FeCoB (Ima2, orthorhombic)
functional: r2SCAN
average nearest-neighbor distance around Co (CN = 15): 2.475 Å